Simulation summary

According to DFT-r2SCAN, LiZnSb (No. 216) has a net magnetic moment of 0.00 μB per atom.

At the r2SCAN+rVV10 level, NaTaN2 (R-3m) shows a net magnetic moment of 0.00 μB per atom.

At the DFT-r2SCAN level, MgAl3 (No. 221) shows a net magnetic moment of 0.00 μB per atom.

At the r2SCAN+rVV10 level, Ba2BiI (R-3m) shows a static dielectric constant of 12.3.

At the DFT-HSE06 level, CsPbBr3 (Cmcm) shows a calculated least direct gap of 3.58 eV.

According to DFT-r2SCAN, K2Mg(CO3)2 (R-3m) has a formation energy of -2.06 eV per atom.

At the DFT-r2SCAN level, L12 LiAl3 shows a calculated band gap of 0.00 eV.

According to DD-r2SCANH with spin-orbit coupling, K2AgTaS4 (No. 70) has a calculated band gap of 4.29 eV.

At the DFT-r2SCAN level, Ba2LaNbO6 (No. 12) shows a highest vibration at Γ, without the longitudinal shift of 764 cm⁻¹, a strongest Raman line between 120 and 400 cm⁻¹ of 379 cm⁻¹, a scattering efficiency of the strongest Raman line between 120 and 400 cm⁻¹ of 59.9 10⁻⁹ per cm and steradian, a scattering efficiency of all the Raman lines between 120 and 400 cm⁻¹, longitudinal ones aside of 152.3 10⁻⁹ per cm and steradian and a share of the strongest Raman line between 120 and 400 cm⁻¹ in the spectrum's area of 10 %.

At the linear response in r2SCAN level, PtHg (No. 123) shows an electron-phonon coupling λ in r2SCAN of 0.19.

According to r2SCAN+rVV10, CsCu2TaSe4 (No. 40) has a formation energy of -0.89 eV per atom.

At the DFT-r2SCAN level, Li3LaBi2 (No. 164) shows a net magnetic moment of 0.00 μB per atom.

According to r2SCAN+D4, YOI (No. 12) has a mean electron effective mass of 1.57 electron masses.

According to perturbation theory (r2SCAN), AgMg2InS4 (No. 8) has an electronic permittivity, as AMSET was given it of 5.0.

At the DFT-r2SCAN level, inverse perovskite La3InN shows a net magnetic moment of 0.00 μB per atom.

At the DFT-r2SCAN level, Cs2PbF6 (No. 164) (remark: without LO-TO splitting) shows a highest zone-center phonon frequency of 500 cm⁻¹.

According to DFT-r2SCAN, CsTlO2 (R-3m) has a formation energy of -1.05 eV per atom.

At the PBEsol, harmonic level, antiperovskite Ca3GeN shows a lowest optical phonon at Γ (negative if imaginary) by PBEsol of 117 cm⁻¹, a highest phonon at Γ without the LO shift by PBEsol of 344 cm⁻¹, a lowest phonon among the waves that double the cell (negative if imaginary) by PBEsol of 43 cm⁻¹, a most imaginary phonon (negative, or 0 if there is none) by PBEsol of 0 cm⁻¹, a top of the phonon spectrum by PBEsol of 416 cm⁻¹ and a mean phonon frequency by PBEsol of 196 cm⁻¹.

According to DFT-r2SCAN, Mg3CdS4 (No. 215) has a density of 2.79 g/cm³, an energy above competing phases of 24 meV/atom and a cohesive energy of 3.69 eV/atom.

At the linear response in PBEsol level, Ir2ZnB2 (No. 139) shows an electron-phonon coupling λ of 0.11.

According to r2SCAN+rVV10, Cs2KLuCl6 (Fm-3m) has a shear modulus of 10 GPa and a Young's modulus of 26 GPa.

At the DFT-HSE06 level, Cs2AgYCl6 (No. 225) shows a calculated least direct gap of 5.72 eV.

At the DFT-HSE06 level, Na2SiO3 (Cmc21) shows a static dielectric constant of 5.4.

At the DFT-r2SCAN level, LiScO2 (No. 141) shows a volume of 10.1 Å³ per atom.

According to DFT-HSE06, Cs3GaF6 (No. 225) has a calculated band gap of 8.12 eV.

At the r2SCANh level, Ca2BiCl (No. 166) shows a formation energy of -1.61 eV per atom.

At the DFT-HSE06 level, Li2PbO3 (C2/c) (remark: without LO-TO splitting) shows a highest zone-center phonon frequency of 654 cm⁻¹.

At the DFT-PBE level, Nb4FeSi (No. 124) shows a lowest plasma frequency of any direction of 2.42 eV, a highest plasma frequency of any direction of 2.83 eV, a root-mean-square Fermi velocity of 1.95 10⁵ m/s, a resistivity times mean free path of 16.3 10⁻¹⁶ Ω m², a resistivity times mean free path, along the best axis of 13.5 10⁻¹⁶ Ω m² and a resistivity times mean free path, along the worst axis of 18.1 10⁻¹⁶ Ω m².

When K3AlF6 (I41/a) is measured, the refractive index is 1.377 (at 589 nm). According to r2SCAN, of the electrons alone, at long wavelengths, K3AlF6 (No. 225) has a refractive index of 1.380 and a birefringence of 0.000.

At the r2SCAN+rVV10 level, Ba2SbCl (No. 166) shows a lowest optical vibration at Γ of 75 cm⁻¹ and a highest vibration at Γ, with the longitudinal shift of 157 cm⁻¹.

According to DFT-r2SCAN, Mg3Zn (No. 194) has a phonon-limited resistivity at 300 K along the best direction of 7.00 μΩ cm.

According to DFT-r2SCAN, LaCuZnP2 (No. 156) has an electronic permittivity of 15.98, a lowest optical vibration at Γ of 74 cm⁻¹ and a highest vibration at Γ, with the longitudinal shift of 339 cm⁻¹.